formula, space group, theory, energy of formation [eV/atom]
CaN, C2/m, HSE06, -0.65